Calculated properties

rev-vdW-DF2 gives an ordered monolayer of the carboxylic acid C5H10O2 (R-COOH → RCOO* + ½ H2, R = butyl) on clean iridium (111) surface (5.24 molecules/nm², 1 per cell) (remark: this kind of calculation missed its lab check; such tilts were far too large) a tilt of the tails from the surface normal of 31 degrees.